Calculated properties

When Ba2YCr3O8 (space group P4/mmm) is calculated with r²SCAN+U, the resistivity times mean free path along worst axis is 702 ×10⁻¹⁶ Ω m² and the spin polarisation of current is 43 %.
We ran r²SCAN on Ti4VPd (space group C2/m) and found that its resistivity times mean free path along worst axis is 25.8 ×10⁻¹⁶ Ω m².
We ran r²SCAN+rVV10 on RuBr3 (space group P6_3/mcm) and found that its resistivity times mean free path along worst axis is 96.6 ×10⁻¹⁶ Ω m² and its spin polarisation of current is -16 %.
When Au6InSb (space group P4/mmm) is calculated with r²SCAN, the resistivity times mean free path along worst axis is 16.1 ×10⁻¹⁶ Ω m².
When LaFe2Si (space group R-3m) is calculated with r²SCAN, the resistivity times mean free path along worst axis is 110 ×10⁻¹⁶ Ω m².
When Cu11Sb3 (space group Amm2) is calculated with r²SCAN, the resistivity times mean free path along worst axis is 24.3 ×10⁻¹⁶ Ω m².
When ZrTa4Mo5 (space group P4/mmm) is calculated with r²SCAN, the resistivity times mean free path along worst axis is 11.3 ×10⁻¹⁶ Ω m².
When La2Au (space group Pnma) is calculated with r²SCAN, the resistivity times mean free path along worst axis is 37.8 ×10⁻¹⁶ Ω m².